DFT results

formula  symmetry  case  theory  lowest static optical phonon frequency at Γ (SCPH, ML potential, 300 K) [1/cm]
tetragonal BaSn4Te5  I4/mmm, No. 139  temperature: 300  PET-OMAD, anharmonic (SCPH), static frequency at 300 K (on a structure that the potential relaxed and DFT didn't)  8